formula & space group & case & method & remark & maximum local spin moment [μB] \\
\hline
trigonal MnZnSe$_{2}$ & P3m1 & - & DFT (LDA) & - & 4.716 \\
Mn2HgS3 & Imm2 & (100) surface, 8.1 Å film & revPBE & - & 4.580 \\
orthorhombic PbF$_{2}$ & Immm & Cu$_{Pb}$ center, +1.6% biaxial strain in the (110) plane, 1/8 doping & DFT-PBEsol & - & 0.704 \\
rhombohedral MgZnO$_{2}$ & R3m & N$_{O}$ center (next to 3 Mg and 1 Zn), biaxially strained by +3% in the (0001) plane ({111} in cubic notation), substituted fraction 1/14 & DFT-PBE & doubtful & 0.485 \\